First-principles data

r²SCAN+D4 gives ZnCdMg6Se8 [P4/mmm] (remark: doubtful: the gap is so narrow that the bands may be crossed or inverted) a theoretical smallest direct gap of 0.445 eV. HSE06 hybrid DFT predicts that Al2GeSe [I-42d] has a theoretical smallest direct gap of 2.028 eV. r2SCAN meta-GGA predicts that ordered ZnS0.75Se0.25 [Pmn2_1] has a theoretical smallest direct gap of 2.530 eV. vdW-DF-cx predicts that GaSc2N3 [Immm] (+2.4% biaxial strain in (001), no Poisson relaxation) has a theoretical smallest direct gap of 1.762 eV.